1. thermal ALD of NiAl on Al/Ni-terminated NiAl(110) from Ni(acac)2, then AlCl3, then H2, doses: 10 Pa for 2 s then 100 Pa for 10 s then 100 Pa for 10 s, with 5 s purges, acac: acetylacetonate: a mean-field microkinetic model on RPBE//rev-vdW-DF2 (worse than guessing on published processes) (remark: this model missed its lab check; the model has no sink for the precursor's carbon, so any that stays limits growth; saturation is unsure, as dense layers rebuild the surface; no growth of NiAl; that may be false, as this functional puts deposition too far uphill) net Al GPC at 100 °C 0.00 atoms/nm², net Ni GPC at 100 °C 0.00 atoms/nm², net Al GPC at 200 °C 0.00 atoms/nm², net Ni GPC at 200 °C 0.00 atoms/nm², net Al GPC at 300 °C 0.00 atoms/nm², net Ni GPC at 300 °C 0.00 atoms/nm²
2. thermal AB-cycle ALD of RhAl (A = Rh(CH₂CHCH₂)₃, B = Al(CH₃)₃) on Al/Rh-terminated RhAl(110), doses: 10 Pa for 2 s then 100 Pa for 10 s, with 5 s purges: a mean-field microkinetic model on optB88-vdW//rev-vdW-DF2 (worse than guessing on published processes) (remark: this model missed its lab check; the model has no sink for the precursor's carbon, so any that stays limits growth; no growth of RhAl, with solid C favoured; that may be false, as this functional puts deposition too far uphill) net Al GPC at 100 °C 0.00 atoms/nm², net Rh GPC at 100 °C 0.00 atoms/nm², net Al GPC at 200 °C 0.00 atoms/nm², net Rh GPC at 200 °C 0.00 atoms/nm²
3. thermal ALD of TiAl on Al-terminated γ-TiAl(110) from TiI4, then AlH(CH3)2, doses: 10 Pa for 2 s then 100 Pa for 10 s, with 5 s purges: a mean-field microkinetic model on rev-vdW-DF2 (worse than guessing on published processes) (remark: this model missed its lab check; some by-products' volatility is assumed; saturation is unsure, as dense layers rebuild the surface; no growth of TiAl, with solid TiC favoured; that may be false, as this functional puts deposition too far uphill; not yet steady) net Al GPC at 100 °C 0.00 atoms/nm², net Ti GPC at 100 °C 0.011 atoms/nm²
4. CoAl-on-CoAl(110) thermal ALD (Al/Co-terminated starting surface, CoH(PF₃)₄ pulse, then Al(CH₃)₃ pulse, then H₂ pulse), doses: 10 Pa for 2 s then 100 Pa for 10 s then 100 Pa for 10 s, with 5 s purges: a mean-field microkinetic model on r2SCAN+rVV10//rev-vdW-DF2 (worse than guessing on published processes) (remark: this model missed its lab check; growth from the precursor alone may be false; the slab's lower magnetic state isn't used; no growth of CoAl, with solid AlF3 favoured; that may be false, as this functional puts deposition too far uphill) net Al GPC at 100 °C 0.00 atoms/nm², net Co GPC at 100 °C 0.00 atoms/nm²
5. thermal ALD of Al3Ti on Al-terminated Al3Ti(110) from TiCpCl3, then Al(CH3)3, doses: 10 Pa for 2 s then 100 Pa for 10 s, with 5 s purges: a mean-field microkinetic model on optB88-vdW//rev-vdW-DF2 (worse than guessing on published processes) (remark: this model missed its lab check; the model has no sink for the precursor's carbon, so any that stays limits growth; saturation is unsure, as dense layers rebuild the surface; no growth of Al3Ti, with solid C favoured; that may be false, as this functional puts deposition too far uphill; not yet steady) net Al GPC at 300 °C 0.019 atoms/nm², net Ti GPC at 300 °C 0.0061 atoms/nm²
6. thermal ALD of RuAl on Al-terminated RuAl(100) from Ru(chd)(CO)3, then AlH(CH3)2, doses: 10 Pa for 2 s then 100 Pa for 10 s, with 5 s purges, chd: 1,3-cyclohexadiene: a mean-field microkinetic model on r2SCAN+rVV10//rev-vdW-DF2 (worse than guessing on published processes) (remark: this model missed its lab check; growth from the precursor alone may be false; the model has no sink for the precursor's carbon, so any that stays limits growth; some by-products' volatility is assumed; the cycles deposit an excess of the co-reactant's metal, with solid Al2O3 favoured; the co-reactant alone keeps depositing its own metal) net Al GPC at 300 °C 1.8 atoms/nm², net Ru GPC at 300 °C 0.00 atoms/nm², net Al GPC at 400 °C 140 atoms/nm², net Ru GPC at 400 °C 0.00 atoms/nm²
7. thermal ALD of Al3Ta on Al-terminated Al3Ta(110) from Ta(N(CH3)2)5, then Al(CH3)3, doses: 10 Pa for 2 s then 100 Pa for 10 s, with 5 s purges: a mean-field microkinetic model on RPBE//rev-vdW-DF2 (worse than guessing on published processes) (remark: this model missed its lab check; the model has no sink for the precursor's carbon, so any that stays limits growth; saturation is unsure, as dense layers rebuild the surface; no growth of Al3Ta; that may be false, as this functional puts deposition too far uphill) net Al GPC at 100 °C 0.00 atoms/nm², net Ta GPC at 100 °C 0.00 atoms/nm², net Al GPC at 200 °C 0.00 atoms/nm², net Ta GPC at 200 °C 0.00 atoms/nm²